Q: What does LAK on r2SCAN geometries give for a Zn atom (with a share of the trapped electrons; neighbours O at 2.01, 2.07 and 2.07 Å; nearest metal Ga at 2.40 Å; 1.41 Å from the defect) at an O vacancy holding one H (charge -1; as H on metal; the missing O was bonded to 2 In and 1 Zn; nearest metals Zn at 1.4 Å, Ga at 1.5 Å, In at 2.4 Å, Zn at 2.9 Å and Zn at 3.5 Å) in a-InGaZnO4 model prepared by cooling at 3 K/ps (remark: such values missed their lab check; a learned potential made the glass; metals trap two of the electrons, and in HSE06 such forms are almost never as stable as charge +1)?
A: The ⁶⁷Zn NQCC (C_Q) is -25.3 MHz and the ηQ is 0.51.